Calculated properties

compound; symmetry; theory; result
Be5Zn; F-43m; hybrid DFT (HSE06); bulk modulus K 117 GPa
Cs2LiAlCl6; Fm-3m; hybrid DFT (HSE06); lowest Γ-point phonon frequency excluding acoustic modes (imaginary reported as negative) -52.37 1/cm
AgIn; P4/nmm; r2SCAN-L; average DOS within approximately ±0.2 eV of the Fermi level 0.389 states/eV per atom
Sc2S3; P2_1/m; DFT (PBEsol); V/N 21.0 Å3/atom